First-principles data

formula	case	theory	remark	shortest Co-Co bond distance [Å]	longest Co–Co bond [Å]	minimum Co–C bond distance to the adsorbed species [Å]	maximum Co–C bond distance to the adsorbate [Å]	Co–Mo bond length to the adsorbate [Å]
bare Co(0001)	surface Co atom (bonded to 9 Co, and to 2 C and Mo of the adsorbate; 0.3 Å above the adsorbate-free surface's top heavy atom) beside intact adsorbed Mo(C6H6)2, coverage 1.19 per nm²	r2SCAN+rVV10	partly dissociated, with a bond stretched by over 18%	2.42	2.61	2.22	2.24	2.77